First-principles data

Hf-Zr-Co compound Hf4ZrCo5 (P4/mmm); r2SCAN (remark: doubtful); volume 16 Å³/atom